DFT results

Compound & Case & Method & Remark & Shortest adsorbate–surface Cl–Hf distance (Cl of the adsorbate, Hf of the surface) [Å] & Shortest adsorbate–surface Hf–O distance (Hf of the adsorbate, O of the surface) [Å] & Vertical position of the precursor's Hf atom relative to the topmost non-hydrogen atom of the unperturbed layer, positive above [Å] & net Bader charge of the adsorbed molecule [e] \\
\hline
a-HfO₂ slab with 6.7 surface OH per nm² & HfCl4 adsorbed on a full inhibitor layer of 1,3-dimethylimidazol-2-ylidene (bound by IMe + H* → C5H9N2*; 0.8 per nm²), in-plane cell area 1.19 nm² & r2SCAN+rVV10 & one patch of a glass that a learned potential made & 2.87 & 2.10 & 0.3 & -0.18 \\